DFT (PBEsol) gives tetragonal Cs2K2AuCl3 [P4/mmm, no. 123] a formation enthalpy of -1.5 eV atom⁻¹.
HSE06 hybrid DFT gives tetragonal CaTl2SnSe4 [I-42m, no. 121] a formation enthalpy of -0.9 eV atom⁻¹.
rSCAN predicts that Al2NP [P3m1] has a formation enthalpy of -0.9 eV atom⁻¹.
optB88-vdW gives AsSeCl [P21/m] a formation enthalpy of -0.5 eV atom⁻¹.
DFT (PBEsol) gives orthorhombic Sc2TiCu3 [Cmmm, no. 65] a formation enthalpy of -0.2 eV atom⁻¹.
DFT-LDA predicts that tetragonal LaTi2NiPd [I4mm, no. 107] has a formation enthalpy of -0.3 eV atom⁻¹.
r2SCAN+D3(BJ) predicts that rhombohedral Sc2GeS4 [R-3m, no. 166] has a formation enthalpy of -1.0 eV atom⁻¹.
r2SCAN meta-GGA gives monoclinic Cu2ZnSiSSe3 [Cm, no. 8] a formation enthalpy of -0.5 eV atom⁻¹.
SCAN+rVV10 predicts that tetragonal Mg3Zr [P4/mmm, no. 123] has a formation enthalpy of 0.0 eV atom⁻¹.
MS2 gives cubic NbIrTiAl [F-43m, no. 216] (remark: not the ground state) a formation enthalpy of -0.5 eV atom⁻¹.
r2SCAN meta-GGA predicts that tetragonal CdFe2SiP [I4mm, no. 107] has a formation enthalpy of 0.0 eV atom⁻¹.
r2SCAN meta-GGA gives cubic LiTiRhSi [F-43m, no. 216] a formation enthalpy of -0.8 eV atom⁻¹.